DFT results

Calculations on the reaction PH2(tBu) → C4H10P* + H* (by P-H scission, with the H going to the surface's O, opening one of the surface's Si-O bonds; PH2(tBu) = (tert-butyl)phosphine) on amorphous SiO2 with 4.1 OH/nm² (1.45 nm² surface unit cell) with r²SCAN+rVV10 (remark: one patch of a glass that a learned potential made; the slab has a lower form) yield a net Bader charge of the reacting Si atom at the TS of 3.18 e, a net Bader charge of the reacting O atom at the TS of -1.54 e, a net Bader charge of the reacting P atom at the TS of 0.50 e and a net Bader charge of the reacting H atom at the TS of 0.38 e. Calculations on the reaction Ru(dmbd)(CO)3 → RuC9H10O3(NH2)* (in which the surface's Si-N bond parts, with what it took from the surface in brackets; Ru(dmbd)(CO)3 = tricarbonyl(2,3-dimethylbutadiene)ruthenium) at a full inhibitor layer of acetic acid (bound by AcOH + NH2* → C2H3O2* + NH3; 4.3 per nm²), less one molecule per cell, on a-Si3N4 with 4.3 NH2/nm² and 4.3 NH/nm² (1.16 nm² surface unit cell) with r²SCAN+rVV10 (remark: an unconfirmed saddle; one patch of a glass that a learned potential made; the slab has a lower form) yield a net Bader charge of the reacting Si atom at the TS of 3.18 e, a net Bader charge of the reacting N atom at the TS of -1.64 e, a net Bader charge of the reacting C atom at the TS of 1.01 e and a net Bader charge of the reacting O atom at the TS of -1.31 e. Calculations on the reaction Si-H* + MoOCl4 → Si-Cl* + MoHOCl3 on (0001)-oriented 4H-SiC whose topmost Si atoms each carry one chemisorbed H (0.98 nm² surface unit cell) with r²SCAN+rVV10 (remark: on the hexagonally stacked one of this polytype's two terraces) yield a net Bader charge of the reacting Si atom at the TS of 2.71 e, a net Bader charge of the reacting H atom at the TS of -0.51 e, a net Bader charge of the reacting Mo atom at the TS of 2.35 e and a net Bader charge of the reacting Cl atom at the TS of -0.61 e. With r²SCAN+rVV10, we obtain for the reaction aniline → C6H6N* + H* (by C-H scission) on bare C54-TiSi2(001) (1.57 nm² cell) (remark: the slab has a lower form) a net Bader charge of the reacting Si atom at the TS of 0.23 e, a net Bader charge of the reacting C atom at the TS of -0.60 e and a net Bader charge of the reacting H atom at the TS of -0.23 e. With r²SCAN+rVV10, we obtain for the reaction O-H* + SiH2(NHtBu)2 → O-SiH2(NHtBu)* + tBuNH2 (first ligand exchange) on hydroxyl-covered α-Al2O3(0001) surface bearing 15.3 bridging OH groups nm⁻² (surface cell area 1.37 nm²) a net Bader charge of the reacting Si atom at the saddle point of 3.11 e and a net Bader charge of the reacting N atom at the saddle point of -1.46 e.